Relaxed structures from a DFT study of a Si vacancy near the interface of Si2N2O on Si(001)

They can include metastable forms and reference structures, such as a clean host or a free molecule. Learned potentials proposed many of the starting structures, and made any amorphous part.

A periodic cell (H8N50O25Si160), relaxed in r2SCAN:
243
Lattice="11.5491 0 0 0 11.5491 0 -0.0578 0.2343 28.0609" pbc="T T T"
O 7.35 7.462 0.112
N 11.319 0.225 0.175
N 3.494 3.323 0.365
Si 9.484 3.903 0.722
Si 6.53 11.475 0.675
Si 1.375 0.324 0.895
Si 5.094 3.69 0.924
Si 5.886 7.618 0.873
Si 1.36 7.759 0.916
Si 9.693 0.09 0.988
Si 10.474 7.796 0.992
Si 2.068 4.013 1.145
Si 1.896 9.8 2.038
Si 5.811 1.799 2.105
Si 9.62 5.859 2.079
Si 5.959 9.633 2.099
Si 5.583 5.696 2.189
Si 9.753 9.663 2.248
Si 9.521 2.053 2.251
Si 1.669 2.075 2.414
Si 1.922 5.969 2.368
Si 7.643 5.798 3.443
Si 3.897 9.744 3.376
Si 3.806 1.903 3.484
Si 7.622 1.975 3.59
Si 11.472 5.758 3.593
Si 7.785 9.604 3.566
Si 0.091 9.736 3.611
Si 11.356 2.027 3.741
Si 3.825 5.913 3.692
Si 3.835 3.865 4.868
Si 7.673 3.922 4.894
Si 7.684 7.687 4.903
Si 11.537 7.75 4.903
Si 3.868 7.883 4.911
Si 3.831 11.58 4.882
Si 7.7 11.566 4.906
Si 11.512 0.06 5.008
Si 11.478 3.932 5.045
Si 5.748 3.922 6.246
Si 1.927 0.053 6.289
Si 1.929 3.877 6.267
Si 9.545 3.919 6.333
Si 9.61 7.729 6.277
Si 1.924 7.768 6.261
Si 5.774 7.786 6.29
Si 5.761 11.592 6.252
Si 9.58 11.577 6.331
Si 1.927 1.978 7.644
Si 5.769 1.993 7.602
Si 1.942 5.812 7.603
Si 5.744 5.828 7.63
Si 1.9 9.677 7.646
Si 9.587 1.978 7.661
Si 9.594 5.827 7.677
Si 9.585 9.648 7.667
Si 5.772 9.703 7.655
Si -0.012 1.981 8.993
Si 3.854 2.004 8.981
Si 7.665 1.988 9.01
Si 0.015 5.787 8.973
Si 3.828 5.807 8.998
Si 7.661 5.817 9.018
Si -0.017 9.669 9.011
Si 3.834 9.685 9.001
Si 7.674 9.686 9.037
Si 3.852 0.093 10.335
Si 0.007 7.705 10.318
Si 3.83 7.735 10.327
Si -0.003 3.883 10.386
Si 3.829 3.895 10.391
Si 7.674 3.887 10.404
Si 7.651 7.738 10.358
Si -0.015 11.621 10.357
Si 7.693 11.633 10.378
Si 9.619 7.709 11.639
Si 1.938 0.148 11.704
Si 1.92 7.744 11.687
Si 5.724 7.681 11.707
Si 5.753 11.628 11.723
Si 9.624 11.64 11.733
Si 5.734 3.849 11.777
Si 1.914 3.895 11.797
Si 9.622 3.879 11.764
Si 1.904 9.73 12.944
Si 5.715 9.64 12.967
Si 9.631 9.638 12.95
Si 5.737 5.773 13.123
Si 9.579 5.841 13.065
Si 1.919 5.863 13.111
Si 5.696 1.94 13.156
Si 1.941 1.99 13.193
Si 9.675 1.972 13.182
Si 7.673 9.514 14.21
Si 3.785 9.697 14.304
Si 0.005 9.82 14.282
Si 11.497 5.978 14.397
Si 7.681 1.916 14.523
Si 7.675 5.745 14.469
Si 3.832 5.767 14.515
Si 0.049 2.048 14.71
Si 7.66 11.346 15.59
Si 7.611 7.715 15.734
Si 3.769 7.797 15.737
Si -0.018 7.992 15.669
Si 7.793 3.865 15.912
Si 0.036 4.194 15.877
Si 11.446 11.495 15.937
Si 3.824 11.288 15.964
Si 3.756 4.093 16.165
Si 9.561 8.21 16.917
Si 5.886 10.641 16.931
Si 1.835 7.882 17.111
Si 5.664 8.137 17.073
Si 5.857 3.673 17.236
Si 9.365 11.114 17.169
Si 9.734 4.402 17.318
Si 1.803 11.104 17.282
Si 1.82 4.701 17.379
O 9.28 0.999 18.006
N 1.869 9.452 18.009
N 1.648 6.353 18.074
N 9.097 9.585 18.055
N 6.067 2.188 18.27
H 10.073 3.339 18.288
O 5.317 7.256 18.45
O 1.491 3.538 18.523
Si 9.761 6.575 18.481
N 1.918 0.671 18.611
N 6.305 4.686 18.642
Si 6.144 0.493 18.735
N 8.246 7.154 19.092
Si 1.72 2.222 19.426
Si 5.497 5.966 19.441
Si 8.844 1.452 19.491
Si 6.633 3.254 19.512
Si 8.285 8.848 19.484
N 4.841 11.212 19.611
Si 3.302 0.349 19.721
Si 1.088 6.576 19.723
N 10.988 7.043 19.686
Si 1.629 9.463 19.715
N 7.491 0.473 19.882
H 7.895 6.674 19.916
O 6.799 9.383 19.935
N 3.363 2.055 19.974
N 8.235 3.009 19.972
N 4.099 5.136 20.017
O 0.049 9.663 20.049
N 2.082 7.926 20.376
O 10.118 1.164 20.451
N 2.499 10.641 20.62
Si 4.11 3.412 20.677
Si 10.818 8.409 20.744
N 1.325 5.32 20.806
O 6.265 6.473 20.846
Si 5.497 10.008 20.754
N 0.798 2.489 20.948
O 5.702 3.112 20.855
N 9.199 8.789 20.958
Si 2.987 5.473 21.26
N 4.713 8.588 21.443
Si 7.483 0.335 21.599
Si 10.836 2.066 21.598
Si 8.422 3.265 21.687
O 10.034 3.494 21.793
Si 1.327 3.902 21.797
Si 3.063 8.132 21.831
N 3.044 3.876 21.889
N 6.015 11.134 21.993
H 7.681 4.439 22.126
Si 5.895 7.45 22.119
O -0.041 8.212 22.206
Si 2.409 10.782 22.295
N 8.702 10.978 22.35
N 8.026 1.771 22.496
N 3.04 6.582 22.536
Si 8.663 9.295 22.5
O 3.6 0.19 22.724
N 7.146 8.483 22.764
O 1.058 11.417 22.862
N 2.588 9.266 23.009
Si 5.121 0.324 23.223
N 10.739 1.423 23.223
Si 9.124 0.718 23.419
N 5.16 2.035 23.392
H 6.038 2.535 23.424
N 0.793 4.256 23.449
N 5.368 6.383 23.476
H 6.752 8.833 23.639
Si 11.084 8.079 23.765
Si 0.798 1.085 23.901
O 7.934 6.062 23.868
N 10.523 6.498 23.945
N 9.713 9.122 23.933
N 2.188 2.12 23.969
Si 3.763 5.971 24.005
Si 3.864 2.604 24.308
Si 11.305 5.101 24.434
N 3.484 4.311 24.454
Si 6.516 5.964 24.619
Si 1.878 3.673 24.679
Si 2.184 9.366 24.663
Si 9.197 5.941 24.826
N 5.39 11.349 24.819
N 0.867 8.222 24.863
N 8.505 11.566 24.915
N 9.859 4.351 25.021
H 1.774 10.702 24.975
H 5.2 10.402 25.123
O 6.542 4.461 25.228
Si 9.188 10.034 25.295
N 3.197 6.784 25.42
O 0.552 0.717 25.463
O 6.423 7.105 25.786
O 3.447 9.297 25.756
N 0.656 5.534 25.885
Si 1.5 6.983 25.886
N 4.115 2.069 25.976
Si 5.402 0.964 26.076
O 8.06 9.191 26.127
N 6.846 1.948 26.153
O 8.907 6.683 26.245
N 9.778 1.737 26.332
N 1.62 3.237 26.345
O 10.398 10.489 26.293
Si 8.242 0.978 26.377
Si 9.747 3.432 26.449
Si 10.963 0.477 26.552
Si 6.861 3.616 26.603
Si 7.689 7.7 26.613
Si 3.542 7.94 26.662
Si 2.93 2.427 27.15
Si 0.784 4.417 27.266
N 8.355 3.879 27.37
N 1.981 7.667 27.403
O 5.435 11.643 27.463
O 5.767 4.234 27.579
H 10.021 8.17 27.639
N 10.775 3.978 27.7
O 4.709 8.014 27.743
O 2.397 1.004 27.79
N 8.13 0.279 28.01

A periodic cell (H8N50O25Si160, charge +1, net moment 1 μB), relaxed in r2SCAN:
243
Lattice="11.5491 0 0 0 11.5491 0 -0.0578 0.2343 28.0609" pbc="T T T"
O 7.353 7.459 0.112
N 11.318 0.225 0.177
N 3.493 3.322 0.368
Si 9.484 3.904 0.719
Si 6.532 11.472 0.674
Si 1.375 0.324 0.895
Si 5.094 3.688 0.923
Si 5.889 7.615 0.871
Si 1.361 7.757 0.914
Si 9.693 0.089 0.988
Si 10.475 7.795 0.992
Si 2.068 4.013 1.144
Si 1.895 9.798 2.039
Si 5.81 1.797 2.103
Si 9.618 5.859 2.078
Si 5.96 9.63 2.099
Si 9.521 2.053 2.249
Si 5.583 5.694 2.189
Si 9.753 9.661 2.249
Si 1.668 2.075 2.413
Si 1.92 5.969 2.368
Si 7.643 5.796 3.443
Si 3.896 9.742 3.374
Si 3.805 1.9 3.48
Si 7.62 1.973 3.587
Si 11.47 5.756 3.592
Si 7.785 9.601 3.566
Si 0.089 9.732 3.611
Si 11.355 2.025 3.738
Si 3.825 5.911 3.69
Si 3.833 3.862 4.864
Si 7.67 3.92 4.891
Si 7.682 7.684 4.906
Si 11.534 7.745 4.906
Si 3.866 7.88 4.909
Si 3.829 11.577 4.879
Si 7.697 11.564 4.905
Si 11.51 0.058 5.006
Si 11.476 3.93 5.043
Si 5.744 3.919 6.243
Si 5.758 11.59 6.249
Si 1.927 3.874 6.262
Si 9.542 3.915 6.329
Si 9.607 7.725 6.282
Si 1.923 7.763 6.26
Si 5.769 7.783 6.291
Si 1.925 11.599 6.286
Si 9.577 11.575 6.327
Si 1.924 1.975 7.639
Si 5.765 1.99 7.598
Si 1.941 5.806 7.601
Si 5.737 5.823 7.628
Si 1.899 9.675 7.642
Si 9.582 1.975 7.659
Si 9.588 5.817 7.68
Si 9.579 9.649 7.666
Si 5.765 9.702 7.653
Si -0.013 1.977 8.989
Si 3.85 2 8.976
Si 7.659 1.986 9.008
Si 0.014 5.783 8.969
Si 3.824 5.801 9
Si 7.653 5.816 9.016
Si 3.83 9.682 9.003
Si 7.666 9.684 9.035
Si 11.529 9.657 9.003
Si 3.847 0.097 10.333
Si 0.001 7.698 10.314
Si 3.826 7.73 10.327
Si 11.517 11.613 10.341
Si -0.013 3.876 10.383
Si 3.826 3.882 10.392
Si 7.672 3.883 10.401
Si 7.648 7.738 10.353
Si 7.686 11.632 10.376
Si 9.614 7.706 11.634
Si 1.923 0.112 11.689
Si 1.914 7.734 11.681
Si 5.723 7.682 11.699
Si 5.745 11.612 11.726
Si 9.618 11.63 11.729
Si 1.913 3.899 11.801
Si 5.73 3.86 11.78
Si 9.617 3.883 11.765
Si 9.626 9.632 12.947
Si 1.893 9.71 12.948
Si 5.713 9.632 12.971
Si 5.821 1.938 13.132
Si 1.762 1.96 13.136
Si 5.745 5.783 13.122
Si 9.574 5.847 13.067
Si 1.908 5.862 13.118
Si 9.678 1.97 13.165
Si 7.672 9.515 14.208
Si 3.778 9.684 14.302
Si -0.005 9.816 14.281
Si 11.488 5.983 14.401
Si 7.731 1.916 14.55
Si 3.837 5.793 14.5
Si 7.674 5.753 14.476
Si 0 2.041 14.745
Si 7.676 11.342 15.593
Si 7.606 7.727 15.74
Si 3.764 7.803 15.737
Si -0.028 7.995 15.676
Si 7.808 3.875 15.918
Si 0.016 4.203 15.882
Si 3.819 11.307 15.944
Si 11.434 11.479 15.946
Si 3.792 4.193 16.224
Si 9.556 8.209 16.927
Si 5.884 10.671 16.92
Si 1.831 7.886 17.109
Si 5.654 8.149 17.073
Si 9.365 11.109 17.185
Si 5.887 3.664 17.253
Si 9.731 4.407 17.34
Si 1.8 11.116 17.284
Si 1.79 4.705 17.39
O 9.281 0.999 18.009
N 1.882 9.462 17.999
N 1.645 6.353 18.071
N 9.095 9.581 18.061
N 6.076 2.191 18.277
H 10.079 3.331 18.29
O 5.313 7.25 18.435
O 1.488 3.532 18.517
Si 9.761 6.577 18.495
N 1.921 0.676 18.609
N 6.315 4.689 18.644
Si 6.149 0.496 18.746
N 8.244 7.153 19.098
Si 1.722 2.222 19.435
Si 5.499 5.969 19.443
Si 8.85 1.453 19.499
Si 6.642 3.258 19.525
Si 8.284 8.846 19.494
N 4.845 11.212 19.608
Si 3.306 0.351 19.725
Si 1.09 6.579 19.73
N 10.992 7.046 19.687
Si 1.634 9.468 19.712
N 7.495 0.474 19.885
H 7.893 6.674 19.923
O 6.797 9.386 19.926
N 3.368 2.058 19.969
N 8.243 3.012 19.976
N 4.101 5.135 20.009
O 0.051 9.662 20.032
N 2.086 7.928 20.368
O 10.127 1.163 20.451
N 2.499 10.645 20.618
Si 4.114 3.412 20.68
Si 10.822 8.415 20.746
N 1.33 5.318 20.801
O 6.266 6.477 20.843
Si 5.5 10.009 20.759
N 0.803 2.49 20.948
O 5.706 3.116 20.859
N 9.202 8.791 20.961
Si 2.992 5.473 21.258
N 4.716 8.588 21.439
Si 7.487 0.337 21.605
Si 10.842 2.064 21.603
Si 8.431 3.267 21.696
O 10.043 3.494 21.793
Si 1.331 3.903 21.803
Si 3.067 8.134 21.831
N 3.049 3.878 21.888
N 6.017 11.136 21.992
H 7.69 4.443 22.128
Si 5.896 7.451 22.123
O -0.035 8.221 22.204
Si 2.411 10.785 22.296
N 8.707 10.979 22.351
N 8.032 1.772 22.498
N 3.044 6.583 22.531
Si 8.666 9.297 22.505
O 3.603 0.196 22.712
N 7.146 8.487 22.762
O 1.061 11.42 22.86
N 2.593 9.268 23.007
Si 5.121 0.327 23.224
N 10.744 1.423 23.227
Si 9.129 0.717 23.424
N 5.162 2.038 23.391
H 6.043 2.533 23.442
N 0.796 4.258 23.448
N 5.37 6.383 23.474
H 6.752 8.836 23.637
Si 11.088 8.081 23.765
Si 0.803 1.085 23.905
O 7.936 6.063 23.866
N 10.525 6.5 23.941
N 9.715 9.123 23.934
N 2.191 2.123 23.968
Si 3.765 5.971 24.005
Si 3.866 2.605 24.311
Si 11.307 5.102 24.431
N 3.486 4.313 24.453
Si 6.518 5.963 24.619
Si 1.88 3.675 24.681
Si 2.189 9.367 24.664
Si 9.199 5.944 24.823
N 5.388 11.349 24.817
N 0.871 8.224 24.861
N 8.506 11.565 24.916
N 9.861 4.352 25.017
H 1.783 10.706 24.969
H 5.205 10.401 25.12
O 6.543 4.46 25.226
Si 9.19 10.034 25.299
N 3.2 6.786 25.418
O 0.556 0.716 25.466
O 6.424 7.105 25.785
O 3.45 9.298 25.757
N 0.661 5.532 25.881
Si 1.503 6.984 25.884
N 4.117 2.069 25.978
Si 5.403 0.962 26.077
O 8.061 9.191 26.129
N 6.847 1.947 26.153
O 8.909 6.684 26.243
N 9.78 1.737 26.332
N 1.621 3.236 26.346
O 10.4 10.489 26.295
Si 8.244 0.978 26.377
Si 9.749 3.432 26.446
Si 10.965 0.477 26.553
Si 6.862 3.616 26.601
Si 7.69 7.699 26.612
Si 3.545 7.94 26.662
Si 2.931 2.425 27.151
Si 0.785 4.418 27.264
N 8.356 3.88 27.368
N 1.983 7.666 27.402
O 5.437 11.639 27.463
O 5.768 4.233 27.58
H 10.02 8.169 27.639
N 10.775 3.98 27.698
O 4.71 8.012 27.744
O 2.399 1.003 27.793
N 8.132 0.279 28.012

A periodic cell (H8N50O25Si160, charge +2), relaxed in r2SCAN:
243
Lattice="11.5491 0 0 0 11.5491 0 -0.0578 0.2343 28.0609" pbc="T T T"
O 7.359 7.469 0.113
N 11.321 0.236 0.177
N 3.495 3.333 0.367
Si 9.486 3.915 0.712
Si 6.538 11.483 0.67
Si 1.377 0.336 0.893
Si 5.096 3.699 0.918
Si 5.896 7.626 0.868
Si 1.365 7.769 0.909
Si 9.697 0.101 0.984
Si 10.478 7.809 0.987
Si 2.07 4.027 1.14
Si 1.898 9.809 2.039
Si 5.812 1.809 2.103
Si 9.622 5.873 2.074
Si 5.963 9.642 2.099
Si 9.524 2.068 2.247
Si 5.59 5.707 2.188
Si 9.758 9.674 2.247
Si 1.673 2.091 2.413
Si 1.923 5.985 2.367
Si 7.649 5.812 3.44
Si 3.9 9.758 3.37
Si 3.809 1.915 3.477
Si 7.624 1.988 3.583
Si 11.471 5.774 3.589
Si 7.79 9.619 3.563
Si 0.092 9.749 3.609
Si 11.357 2.04 3.734
Si 3.83 5.925 3.685
Si 3.833 0.044 4.876
Si 3.836 3.878 4.86
Si 7.674 3.937 4.889
Si 7.688 7.702 4.906
Si 11.538 7.763 4.908
Si 3.87 7.896 4.905
Si 7.701 11.58 4.904
Si 11.514 0.076 5.005
Si 11.481 3.947 5.039
Si 5.761 0.06 6.244
Si 5.748 3.937 6.237
Si 1.929 0.069 6.282
Si 1.933 3.892 6.257
Si 9.547 3.932 6.324
Si 9.61 7.747 6.283
Si 1.929 7.782 6.256
Si 5.774 7.801 6.285
Si 9.581 11.595 6.325
Si 1.928 1.994 7.634
Si 5.767 2.01 7.591
Si 1.946 5.825 7.594
Si 5.741 5.842 7.622
Si 1.906 9.694 7.637
Si 5.767 9.723 7.648
Si 9.59 1.995 7.658
Si 9.597 5.835 7.675
Si 9.586 9.677 7.671
Si -0.005 1.998 8.987
Si 3.854 2.022 8.968
Si 7.659 2.008 9.001
Si 0.023 5.803 8.963
Si 3.829 5.823 8.993
Si 7.659 5.839 9.005
Si -0.009 9.68 9.001
Si 3.833 9.704 8.998
Si 7.664 9.707 9.032
Si -0.018 0.086 10.341
Si 3.845 0.122 10.327
Si 0.006 7.718 10.305
Si 3.831 7.753 10.319
Si 7.659 7.76 10.343
Si 7.696 0.114 10.376
Si -0.006 3.899 10.378
Si 3.824 3.903 10.382
Si 7.692 3.907 10.389
Si 9.622 7.723 11.626
Si 1.935 0.145 11.697
Si 5.732 7.707 11.683
Si 1.919 7.759 11.672
Si 5.736 11.628 11.723
Si 9.629 11.645 11.724
Si 1.919 3.922 11.798
Si 5.736 3.904 11.757
Si 9.626 3.9 11.761
Si 9.637 9.646 12.941
Si 1.893 9.733 12.94
Si 5.733 9.648 12.967
Si 1.768 2 13.149
Si 5.93 1.985 13.073
Si 5.763 5.819 13.113
Si 1.903 5.889 13.106
Si 9.58 5.865 13.06
Si 9.699 1.982 13.155
Si 7.687 9.522 14.205
Si 3.788 9.681 14.276
Si 0.002 9.829 14.281
Si 11.49 5.998 14.397
Si 3.845 5.806 14.474
Si 7.685 5.766 14.471
Si 7.765 1.93 14.558
Si 0.001 2.055 14.744
Si 7.688 11.348 15.588
Si 7.619 7.737 15.739
Si -0.026 8.005 15.672
Si 3.768 7.812 15.755
Si 7.821 3.891 15.916
Si 0.004 4.214 15.873
Si 11.436 11.492 15.944
Si 3.823 11.2 16.005
Si 3.809 4.224 16.194
Si 9.565 8.218 16.932
Si 5.919 10.666 16.937
Si 1.821 7.882 17.113
Si 5.669 8.142 17.077
Si 5.903 3.659 17.249
Si 9.371 11.118 17.19
Si 9.733 4.418 17.346
Si 1.779 11.106 17.303
Si 1.774 4.698 17.377
O 9.28 1.008 18.007
N 1.867 9.453 18.004
N 1.646 6.344 18.063
N 9.101 9.59 18.06
N 6.08 2.191 18.269
H 10.086 3.334 18.284
O 5.318 7.244 18.431
O 1.497 3.522 18.499
Si 9.767 6.584 18.498
N 1.919 0.672 18.611
N 6.314 4.688 18.636
Si 6.154 0.499 18.756
N 8.247 7.161 19.092
Si 1.722 2.222 19.435
Si 5.502 5.966 19.447
Si 8.854 1.459 19.501
Si 6.646 3.258 19.523
Si 8.289 8.852 19.499
N 4.847 11.213 19.607
Si 3.308 0.35 19.728
Si 1.096 6.575 19.732
N 10.998 7.048 19.685
Si 1.634 9.463 19.721
N 7.5 0.481 19.886
H 7.89 6.681 19.915
O 6.8 9.392 19.919
N 3.37 2.058 19.962
N 8.247 3.019 19.972
N 4.104 5.133 20.006
O 0.052 9.663 20.036
O 10.133 1.166 20.446
N 2.091 7.924 20.367
N 2.503 10.642 20.617
Si 4.115 3.409 20.68
N 1.336 5.313 20.797
O 6.273 6.476 20.84
Si 10.826 8.416 20.751
Si 5.505 10.009 20.763
N 0.807 2.491 20.944
O 5.708 3.113 20.853
N 9.205 8.79 20.962
Si 2.997 5.471 21.259
N 4.721 8.585 21.435
Si 7.491 0.339 21.608
Si 10.845 2.065 21.602
Si 8.436 3.272 21.696
O 10.048 3.497 21.787
Si 1.335 3.901 21.804
Si 3.073 8.133 21.833
N 3.053 3.876 21.887
N 6.021 11.14 21.991
H 7.692 4.447 22.127
Si 5.902 7.451 22.124
O -0.028 8.223 22.206
Si 2.416 10.786 22.296
N 8.712 10.982 22.349
N 8.038 1.776 22.495
N 3.047 6.582 22.531
Si 8.67 9.3 22.508
O 3.608 0.204 22.698
N 7.148 8.494 22.758
O 1.065 11.421 22.857
N 2.602 9.27 23.007
Si 5.123 0.332 23.222
N 10.749 1.426 23.224
Si 9.135 0.72 23.423
N 5.167 2.043 23.389
H 6.048 2.537 23.446
N 0.799 4.26 23.445
N 5.375 6.386 23.473
H 6.746 8.855 23.625
Si 11.094 8.087 23.768
Si 0.809 1.087 23.904
O 7.94 6.072 23.865
N 10.531 6.507 23.94
N 9.721 9.128 23.935
N 2.195 2.126 23.967
Si 3.77 5.974 24.007
Si 3.87 2.61 24.31
Si 11.311 5.107 24.428
N 3.488 4.316 24.451
Si 6.523 5.969 24.619
Si 1.883 3.679 24.68
Si 2.198 9.374 24.665
Si 9.204 5.952 24.823
N 5.385 11.354 24.816
N 0.877 8.233 24.862
N 8.511 11.57 24.914
N 9.864 4.359 25.015
H 1.802 10.717 24.964
H 5.2 10.406 25.12
O 6.546 4.464 25.223
Si 9.193 10.038 25.3
N 3.205 6.79 25.418
O 0.56 0.716 25.464
O 6.426 7.107 25.788
O 3.458 9.302 25.758
N 0.666 5.538 25.877
Si 1.508 6.99 25.882
N 4.121 2.076 25.977
Si 5.405 0.968 26.075
O 8.062 9.197 26.127
N 6.85 1.952 26.152
O 8.914 6.692 26.243
N 9.784 1.744 26.33
N 1.623 3.241 26.346
O 10.4 10.495 26.301
Si 8.248 0.985 26.373
Si 9.752 3.439 26.443
Si 10.968 0.482 26.55
Si 6.864 3.621 26.597
Si 7.693 7.705 26.61
Si 3.552 7.944 26.661
Si 2.935 2.433 27.149
Si 0.788 4.426 27.259
N 8.359 3.886 27.366
N 1.988 7.671 27.401
O 5.44 11.647 27.464
O 5.772 4.24 27.577
H 10.021 8.182 27.636
N 10.779 3.989 27.697
O 4.713 8.021 27.747
O 2.406 1.012 27.797
N 8.137 0.289 28.012

A periodic cell (H8N50O25Si160, charge +3, net moment 1 μB), relaxed in r2SCAN:
243
Lattice="11.5491 0 0 0 11.5491 0 -0.0578 0.2343 28.0609" pbc="T T T"
O 7.362 7.471 0.112
N 11.323 0.239 0.179
N 3.493 3.336 0.367
Si 9.486 3.919 0.703
Si 6.543 11.485 0.661
Si 1.379 0.339 0.887
Si 5.093 3.699 0.914
Si 5.898 7.628 0.859
Si 1.366 7.772 0.9
Si 9.701 0.103 0.979
Si 10.478 7.813 0.981
Si 2.069 4.034 1.132
Si 1.899 9.809 2.042
Si 5.808 1.809 2.114
Si 9.623 5.876 2.073
Si 5.96 9.644 2.101
Si 9.525 2.076 2.25
Si 5.596 5.708 2.19
Si 9.76 9.673 2.249
Si 1.679 2.098 2.416
Si 1.924 5.989 2.365
Si 7.653 5.812 3.436
Si 3.9 9.762 3.367
Si 3.809 1.909 3.481
Si 7.626 1.985 3.583
Si 11.472 5.777 3.584
Si 7.789 9.625 3.557
Si 0.095 9.753 3.607
Si 11.361 2.036 3.732
Si 3.833 5.924 3.68
Si 3.835 0.042 4.883
Si 3.834 3.88 4.863
Si 7.674 3.94 4.89
Si 7.69 7.703 4.9
Si -0.01 7.764 4.904
Si 3.87 7.897 4.902
Si 7.702 11.579 4.909
Si 11.518 0.075 5.01
Si 11.483 3.951 5.037
Si 5.763 0.061 6.247
Si 5.75 3.934 6.235
Si 1.931 0.069 6.285
Si 1.933 3.888 6.257
Si 9.55 3.928 6.319
Si 1.929 7.782 6.251
Si 5.776 7.804 6.279
Si 9.612 7.751 6.275
Si 9.583 11.596 6.326
Si 1.927 1.992 7.636
Si 5.767 2.01 7.594
Si 1.944 5.826 7.59
Si 5.742 5.844 7.616
Si 1.907 9.692 7.635
Si 5.77 9.722 7.646
Si 9.591 1.994 7.657
Si 9.599 5.838 7.663
Si 9.588 9.675 7.665
Si -0.006 1.998 8.986
Si 3.854 2.021 8.968
Si 7.662 2.009 8.998
Si 0.021 5.801 8.957
Si 3.83 5.821 8.987
Si 7.664 5.837 8.994
Si -0.01 9.679 8.995
Si 3.835 9.703 8.993
Si 7.668 9.706 9.027
Si 3.844 0.119 10.322
Si 0.006 7.717 10.296
Si 3.832 7.752 10.313
Si 7.664 7.758 10.333
Si -0.018 11.633 10.335
Si 7.698 0.113 10.37
Si -0.004 3.9 10.374
Si 3.823 3.905 10.377
Si 7.694 3.91 10.382
Si 9.625 7.721 11.621
Si 1.931 0.142 11.689
Si 5.74 3.911 11.746
Si 5.737 7.701 11.673
Si 1.918 7.754 11.665
Si 5.737 11.626 11.713
Si 9.63 11.645 11.72
Si 1.918 3.92 11.792
Si 9.629 3.901 11.756
Si 9.64 9.646 12.933
Si 1.884 9.73 12.929
Si 5.745 9.645 12.953
Si 1.784 1.995 13.143
Si 5.937 1.99 13.056
Si 5.763 5.819 13.109
Si 1.903 5.886 13.102
Si 9.581 5.864 13.055
Si 9.703 1.984 13.151
Si 7.693 9.522 14.203
Si 3.791 9.662 14.247
Si 0.001 9.828 14.282
Si 11.49 5.996 14.393
Si 3.844 5.814 14.471
Si 7.686 5.766 14.467
Si 7.764 1.937 14.553
Si 0.012 2.058 14.738
Si 7.694 11.353 15.577
Si 7.62 7.737 15.734
Si -0.031 8.002 15.668
Si 3.762 7.812 15.754
Si 7.823 3.895 15.916
Si 0.009 4.214 15.871
Si 11.437 11.496 15.937
Si 3.827 11.084 16.041
Si 3.816 4.258 16.216
Si 9.563 8.219 16.932
Si 5.946 10.662 16.946
Si 1.813 7.88 17.115
Si 5.668 8.138 17.076
Si 9.372 11.12 17.189
Si 5.908 3.663 17.252
Si 9.737 4.419 17.344
Si 1.765 11.098 17.312
Si 1.772 4.702 17.381
O 9.28 1.009 18.005
N 1.854 9.447 18.007
N 1.642 6.347 18.065
N 9.098 9.592 18.055
N 6.084 2.192 18.268
H 10.089 3.333 18.28
O 5.317 7.242 18.426
O 1.492 3.522 18.496
Si 9.768 6.585 18.5
N 1.923 0.673 18.605
N 6.32 4.69 18.637
Si 6.157 0.504 18.762
N 8.246 7.163 19.087
Si 1.723 2.223 19.434
Si 5.503 5.966 19.448
Si 8.857 1.46 19.501
Si 6.65 3.26 19.525
Si 8.288 8.853 19.499
N 4.849 11.212 19.601
Si 3.31 0.351 19.727
Si 1.094 6.578 19.736
N 10.997 7.05 19.686
Si 1.63 9.463 19.727
N 7.502 0.482 19.887
H 7.889 6.682 19.91
O 6.799 9.392 19.915
N 3.372 2.059 19.956
N 8.252 3.019 19.972
N 4.105 5.132 20.003
O 0.048 9.666 20.038
O 10.136 1.164 20.445
N 2.09 7.925 20.369
N 2.503 10.644 20.615
Si 4.117 3.409 20.678
N 1.337 5.312 20.795
O 6.274 6.478 20.838
Si 10.823 8.418 20.752
Si 5.505 10.009 20.761
N 0.81 2.489 20.943
O 5.71 3.113 20.853
N 9.203 8.791 20.962
Si 2.998 5.471 21.257
N 4.721 8.586 21.432
Si 7.493 0.341 21.609
Si 10.848 2.065 21.6
Si 8.441 3.275 21.696
O 10.053 3.498 21.787
Si 1.336 3.901 21.801
Si 3.074 8.133 21.833
N 3.054 3.875 21.885
N 6.021 11.14 21.988
H 7.697 4.45 22.126
Si 5.902 7.453 22.122
O -0.028 8.226 22.205
Si 2.417 10.787 22.295
N 8.713 10.983 22.35
N 8.041 1.778 22.495
N 3.047 6.581 22.529
Si 8.669 9.301 22.509
O 3.609 0.205 22.699
N 7.146 8.496 22.758
O 1.066 11.42 22.858
N 2.604 9.271 23.006
Si 5.125 0.332 23.22
N 10.752 1.427 23.224
Si 9.139 0.722 23.419
N 5.172 2.042 23.389
H 6.052 2.538 23.435
N 0.8 4.26 23.444
N 5.375 6.389 23.471
H 6.738 8.865 23.62
Si 11.094 8.089 23.767
Si 0.811 1.087 23.901
O 7.94 6.074 23.865
N 10.532 6.509 23.937
N 9.721 9.129 23.937
N 2.198 2.125 23.966
Si 3.771 5.975 24.003
Si 3.874 2.612 24.303
N 3.491 4.317 24.45
Si 11.312 5.109 24.423
Si 6.522 5.972 24.617
Si 1.886 3.678 24.673
Si 2.199 9.377 24.662
Si 9.205 5.955 24.82
N 5.39 11.353 24.815
N 0.877 8.237 24.861
N 8.516 11.572 24.914
N 9.865 4.361 25.013
H 1.804 10.719 24.967
H 5.199 10.406 25.119
O 6.544 4.468 25.224
Si 9.195 10.039 25.299
N 3.205 6.79 25.417
O 0.564 0.72 25.465
O 6.427 7.11 25.788
O 3.46 9.304 25.757
N 0.662 5.544 25.877
Si 1.507 6.993 25.877
N 4.124 2.079 25.975
Si 5.407 0.97 26.068
O 8.064 9.203 26.133
N 6.853 1.953 26.153
O 8.917 6.696 26.242
N 9.786 1.746 26.336
N 1.625 3.245 26.342
O 10.4 10.499 26.308
Si 8.251 0.988 26.364
Si 9.755 3.443 26.439
Si 10.969 0.485 26.544
Si 6.867 3.624 26.593
Si 7.696 7.708 26.606
Si 3.554 7.945 26.655
Si 2.936 2.438 27.14
Si 0.787 4.431 27.25
N 8.361 3.89 27.363
N 1.99 7.674 27.399
O 5.441 11.653 27.463
O 5.775 4.234 27.581
H 10.02 8.185 27.631
N 10.781 3.988 27.697
O 4.712 8.018 27.747
O 2.41 1.02 27.8
N 8.14 0.293 28.016
